DFT results

Task: estimate the PBEsol ΔSCF on HSE06 geometries result for a Si atom (bonded to 3 O at 1.62 to 1.64 Å and 1 Si at 2.45 Å; 1.3 Å from the defect's centre; 6.1 Å into the amorphous SiO2 from the interface) at an O vacancy (charge 0; 5.6 Å into the amorphous SiO2 from the interface) in a stack of SiO2 on Si(111) (remark: atoms' shifts narrowly missed their lab check; one small model of the interface; the frozen core made Si's shifts 12% too large in test molecules; includes this model's interface dipole).
Answer: ΔEB(Si 2p) referenced to the mean EB inside the Si without the defect 2.78 eV, initial-state contribution to the Si 2p core-level shift relative to the mean line position inside the defect-free Si 0.91 eV and Si 2p XPS shift, screening part (ref. average peak position inside defect-free silicon) 1.87 eV

Task: estimate the HSE06 ΔSCF on r²SCAN geometries result for Te on Si's site next to interstitial N in diamond cubic Si (Fd-3m) (charge +1, atom: Si with 3 Si at 2.34 to 2.36 Å and 1 Te at 2.60 Å, 2.6 Å from the defect) (remark: such values missed their lab check; one k-point can split like atoms by about 0.3 eV; the frozen core may make Si's shifts 10 to 20% too large).
Answer: change in silicon 2p binding energy from its perfect-crystal value 0.93 eV

Q: What does r²SCAN ΔSCF on HSE06 geometries give for a Si atom (bonded to 4 O at 1.59 to 1.67 Å; 1.9 Å into the amorphous SiO2 from the SiO2/HfO2 interface nearest the channel's upper face) in a stack of HfO2/nitrided SiO2 on Si(001) (remark: atoms' shifts narrowly missed their lab check; one small model of the interface; the frozen core made Si's shifts 12% too large in test molecules; includes this model's interface dipole)?
A: The Si 2p core-electron binding energy shift (ΔCEBE), with the average inside the silicon set to zero is 3.71 eV.

Task: estimate the HSE06 ΔSCF result for a Si atom (bonded to 4 C at 1.78 to 1.94 Å; 1.8 Å from the defect's centre; 1.3 Å into the 4H-SiC from the interface at the C face (000-1) of 4H-SiC) at a C dangling bond (backed by three Si) (charge -1; 0.8 Å into the 4H-SiC from the interface at the C face (000-1) of 4H-SiC) in a stack of SiO2 on the polar faces of 4H-SiC (model 2) (remark: atoms' shifts narrowly missed their lab check; one small model of the interface; the frozen core made Si's shifts 12% too large in test molecules).
Answer: XPS binding-energy shift of Si 2p from the same atom's defect-free value -1.01 eV